First-principles data

LAK on r2SCAN geometries predicts that a Zn atom (bonded to 4 O; 3.09 Å from the defect) at an O vacancy (charge 0; the missing O was bonded to 3 In; nearest metals In at 1.7 Å, In at 1.8 Å, In at 2.1 Å, Zn at 3.1 Å and In at 3.2 Å) in amorphous InGaZnO4 (a-InGaZnO4) (remark: such values missed their lab check; a learned potential made the glass) has a quadrupole coupling C_Q of ⁶⁷Zn of 28.8 MHz.